Computed values

CaScGa2Al2 in P-3m1 was studied in r²SCAN, where its Al 3p electron count per atom (filled states) equals 2.3 and its band center ε_3p − EF of occupied Al states equals -3.38 eV. TbNi2Ge2 in I4/mmm was studied in r²SCAN, where its Ge 4p electron count per atom (filled states) equals 3.1 and its band center ε_4p − EF of occupied Ge states equals -3.59 eV. Within r²SCAN, Ti4NbNi in P4/mmm is found to have a Ti 3d electron count per atom (filled states) of 2.9, a band center ε_3d − EF of occupied Ti states of -1.42 eV, a Nb 4d electron count per atom (filled states) of 4.4, a band center ε_4d − EF of occupied Nb states of -1.74 eV, a Ni 3d electron count per atom (filled states) of 8.8 and a band center ε_3d − EF of occupied Ni states of -2.54 eV. Within r²SCAN, Y4CON2 in I4/mmm is found to have a N 2p electron count per atom (filled states) of 4.2 and a band center ε_2p − EF of occupied N states of -2.43 eV. Rb2CdNp2Se6 in C2/m was studied in r2SCAN+rVV10, where its Rb 4p electron count per atom (filled states) equals 6.0, its occupied Rb 4p band centre relative to the VBM equals -10.68 eV, its Cd 4d electron count per atom (filled states) equals 10, its occupied Cd 4d band centre relative to the VBM equals -7.95 eV, its Np 6d electron count per atom (filled states) equals 2.3 and its Np 5f electron count per atom (filled states) equals 3.9. Within r2SCAN+rVV10, ScBi2 in I4/mmm is found to have a Sc 3d electron count per atom (filled states) of 1.8, a band center ε_3d − EF of occupied Sc states of -1.67 eV, a Bi 6s electron count per atom (filled states) of 1.8, a band center ε_6s − EF of occupied Bi states of -10.82 eV, a Bi 6p electron count per atom (filled states) of 3.4 and a band center ε_6p − EF of occupied Bi states of -2.58 eV. C10H12CoN2O8S2 in C2/c was studied in r2SCAN+rVV10, where its N 2p electron count per atom (filled states) equals 3.3, its occupied N 2p band centre relative to the VBM equals -5.24 eV, its H 1s electron count per atom (filled states) equals 0.5, its occupied H 1s band centre relative to the VBM equals -7.07 eV, its Co 3d electron count per atom (filled states) equals 7.2 and its occupied Co 3d band centre relative to the VBM equals -1.86 eV. Within r²SCAN, TiTaAlC in P-6m2 is found to have a C 2p electron count per atom (filled states) of 3.3 and a band center ε_2p − EF of occupied C states of -4.31 eV. Within r2SCAN+U, Fe3V(PO4)6 in R3 is found to have a Fe 3d electron count per atom (filled states) of 5.6, a band center ε_3d − EF of occupied Fe states of -5.65 eV, a V 3d electron count per atom (filled states) of 2.8, a band center ε_3d − EF of occupied V states of -4.27 eV, a P 3p electron count per atom (filled states) of 1.0 and a band center ε_3p − EF of occupied P states of -5.00 eV. Within r²SCAN, FeB-type YCu in Pnma is found to have an Y 4d electron count per atom (filled states) of 2.2, a band center ε_4d − EF of occupied Y states of -1.89 eV, a Cu 3d electron count per atom (filled states) of 9.7 and a band center ε_3d − EF of occupied Cu states of -3.44 eV. TiPdAg in P4/nmm was studied in r²SCAN, where its Ti 3d electron count per atom (filled states) equals 2.8, its band center ε_3d − EF of occupied Ti states equals -1.48 eV, its Pd 4d electron count per atom (filled states) equals 9.3, its band center ε_4d − EF of occupied Pd states equals -3.34 eV, its Ag 4d electron count per atom (filled states) equals 9.9 and its band center ε_4d − EF of occupied Ag states equals -4.60 eV. KPBr4 in P21/c was studied in r2SCAN+rVV10, where its K 3p electron count per atom (filled states) equals 6.0, its occupied K 3p band centre relative to the VBM equals -12.69 eV, its P 3p electron count per atom (filled states) equals 2.6, its Br 4p electron count per atom (filled states) equals 5.3 and its occupied Br 4p band centre relative to the VBM equals -2.10 eV. Within r²SCAN, Mg2Al3VS8 in R-3m is found to have an Al 3p electron count per atom (filled states) of 1.7, a V 3d electron count per atom (filled states) of 3.5, an occupied V 3d band centre relative to the VBM of -1.48 eV, a S 3p electron count per atom (filled states) of 4.9 and an occupied S 3p band centre relative to the VBM of -2.74 eV. Within r2SCAN+rVV10, C9H9NO2 in P-1 is found to have a C 2p electron count per atom (filled states) of 2.7, an occupied C 2p band centre relative to the VBM of -4.38 eV, a H 1s electron count per atom (filled states) of 0.6, an occupied H 1s band centre relative to the VBM of -5.33 eV, an O 2p electron count per atom (filled states) of 4.6 and an occupied O 2p band centre relative to the VBM of -2.65 eV. La4PtAl12 in Im-3m was studied in r²SCAN, where its Al 3p electron count per atom (filled states) equals 2.0 and its band center ε_3p − EF of occupied Al states equals -3.00 eV. Within r²SCAN, Ce3Pt3In2Sn in Amm2 is found to have an In 5s electron count per atom (filled states) of 1.1, a band center ε_5s − EF of occupied In states of -5.63 eV, an In 5p electron count per atom (filled states) of 2.0, a band center ε_5p − EF of occupied In states of -2.45 eV, a Sn 5s electron count per atom (filled states) of 1.3 and a band center ε_5s − EF of occupied Sn states of -7.56 eV. Within r²SCAN, Ti2PdPtSn2 in Pm is found to have a Sn 5s electron count per atom (filled states) of 1.4, an occupied Sn 5s band centre relative to the VBM of -7.63 eV, a Sn 5p electron count per atom (filled states) of 3.1 and an occupied Sn 5p band centre relative to the VBM of -2.71 eV. NbAuZnGa in Pmmm was studied in r²SCAN, where its Nb 4d electron count per atom (filled states) equals 4.7, its band center ε_4d − EF of occupied Nb states equals -2.08 eV, its Au 5d electron count per atom (filled states) equals 9.6, its band center ε_5d − EF of occupied Au states equals -5.06 eV, its Zn 3d electron count per atom (filled states) equals 9.9 and its band center ε_3d − EF of occupied Zn states equals -7.42 eV. Within r²SCAN, La12Mn5C15 in P-62m is found to have a La 5d electron count per atom (filled states) of 2.0, a band center ε_5d − EF of occupied La states of -2.83 eV, a La 4f electron count per atom (filled states) of 0.2, a band center ε_4f − EF of occupied La states of -2.16 eV, a Mn 3d electron count per atom (filled states) of 5.7 and a band center ε_3d − EF of occupied Mn states of -2.61 eV. Within r²SCAN, Ti3Cr3Si5 in C2/m is found to have a Ti 3d electron count per atom (filled states) of 3.1, a band center ε_3d − EF of occupied Ti states of -2.13 eV, a Cr 3d electron count per atom (filled states) of 5.4, a band center ε_3d − EF of occupied Cr states of -2.28 eV, a Si 3p electron count per atom (filled states) of 2.9 and a band center ε_3p − EF of occupied Si states of -4.01 eV. Within r²SCAN, CsPaTeO6 in Imma is found to have a Cs 5p electron count per atom (filled states) of 6.0, an occupied Cs 5p band centre relative to the VBM of -6.66 eV, a Pa 6d electron count per atom (filled states) of 1.6, an occupied Pa 6d band centre relative to the VBM of -3.15 eV, a Pa 5f electron count per atom (filled states) of 1.5 and an occupied Pa 5f band centre relative to the VBM of -1.83 eV. La2CuZn16 in R3m was studied in r²SCAN, where its La 5d electron count per atom (filled states) equals 3.3, its band center ε_5d − EF of occupied La states equals -2.01 eV, its La 4f electron count per atom (filled states) equals 0.2, its band center ε_4f − EF of occupied La states equals -1.57 eV, its Cu 3d electron count per atom (filled states) equals 9.8 and its band center ε_3d − EF of occupied Cu states equals -3.01 eV. LaSbTe in Pnma was studied in r2SCAN+rVV10, where its La 5d electron count per atom (filled states) equals 2.0, its La 4f electron count per atom (filled states) equals 0.2, its occupied La 4f band centre relative to the VBM equals -1.77 eV, its Sb 5s electron count per atom (filled states) equals 1.6, its occupied Sb 5s band centre relative to the VBM equals -9.09 eV and its Sb 5p electron count per atom (filled states) equals 3.3. Within r²SCAN, Zr5BSb3 in P63/mcm is found to have a Sb 5p electron count per atom (filled states) of 3.5 and a band center ε_5p − EF of occupied Sb states of -3.98 eV.